{"compound": "Mo3TaTi2", "space_group": "P4mm, #99", "method": "EAM (force field)", "second-order elastic constant C44 [GPa]": 99.91, "ν (Hill average)": 0.307, "longitudinal sound velocity v_l (polycrystalline) [km/s]": 5.625, "polycrystalline transverse sound velocity [km/s]": 2.967, "elastic Debye temperature θ_D [K]": 388.1}
{"compound": "In3Cu4ScO8", "space_group": "P2/m, #10", "system": "neutral Cu vacancy defect (VCu) (site 2 of 2), cell size N_atoms = 32", "method": "r2SCAN", "remark": "doubtful", "M_tot per cell [Bohr magnetons]": 0.061, "max. atomic spin moment m_s [Bohr magnetons]": 0.146}
{"compound": "SnPt6Zr", "space_group": "P4/mmm, #123", "system": "Si substituting for Sn (SiSn), substituted fraction x = 1/4", "method": "r2SCAN", "cell parameter a [angstrom]": 3.993, "c lattice constant [angstrom]": 8.106, "average distance from the dopant site to its 12 nearest neighbors [angstrom]": 2.778, "ΔV/V (per-atom volumes) [%]": -0.920}
{"compound": "Ru2OsFeK4O12", "space_group": "R3m, #160", "method": "PET-OMat-S (machine-learned potential)", "mean atomic volume [Å³/atom]": 12.2}
{"compound": "Au5Y4La(110)", "space_group": "P4/mmm, #123", "system": "7.5 Å thick layer", "method": "PBEsol", "E_surf [J/m²]": 1.07}
{"compound": "Sn2Ta", "space_group": "P3212, #153", "system": "Pb substituting for Sn (PbSn), substituted fraction x = 1/18", "method": "r2SCAN+SOC", "D(E) averaged from about 0.4 eV below to about 0.4 eV above E_F [states/eV per atom]": 0.396}
{"compound": "SnInCu6(11-20)", "space_group": "P-6m2, #187", "system": "8.1 Å thick layer", "method": "HISS", "remark": "doubtful", "work function φ [eV]": 4.14}
{"compound": "Ti3RuCu2", "space_group": "P4/mmm", "system": "neutral Ru vacancy, 24-atom cell, from the pure elements", "method": "N12", "remark": "doubtful: it includes the strain energy of another functional's geometry", "formation energy [eV]": 2.69}
{"compound": "ScYCSe", "space_group": "R3m, #160", "method": "HSE06", "calculated largest E_g near the Fermi energy [eV]": 0.756, "calculated E_gap (HOMO-LUMO) [eV]": 0.756}
{"compound": "ZnMgS2", "space_group": "P-4m2, #115", "system": "neutral interstitial He atom (He_i), +1.5% biaxial strain in the (001) plane, 32-atom supercell", "method": "PBEsol", "largest displacement of a host atom [angstrom]": 0.068}
{"compound": "PbNb4Ta4", "space_group": "Imm2, #44", "method": "SevenNet-0 (machine-learned potential)", "mean atomic volume [Å³/atom]": 18.8}
{"compound": "PtAu3", "space_group": "I4/mmm", "system": "(100) surface, 4.1 Å film", "method": "PBEsol", "D(E) averaged from about 0.2 eV below to about 0.2 eV above E_F [states/eV per atom]": 0.569}
{"compound": "AlNb2C MAX phase", "method": "vdW-DF3-opt1", "D(E) averaged from about 0.4 eV below to about 0.4 eV above E_F [states/eV per atom]": 0.379}
{"compound": "TiW2Si2C5", "space_group": "R3m, #160", "system": "neutral Ti-on-W antisite defect (TiW) (site 2 of 2), cell size N_atoms = 40", "method": "MS-PBEl", "D(E) averaged from about 0.4 eV below to about 0.4 eV above E_F [states/eV per atom]": 0.356}
{"compound": "Hf2NiSi2", "space_group": "C2/m", "method": "r2SCAN", "remark": "doubtful: the average over energy may be far from the value at the Fermi level itself, and can even change the other way", "D(E) averaged from about 0.4 eV below to about 0.4 eV above E_F [states/eV per atom]": 0.462}
{"compound": "Al7Ti3(110)", "space_group": "C2/m, #12", "system": "3.7 Å thick layer", "method": "r2SCAN+rVV10", "work function φ [eV]": 4.27}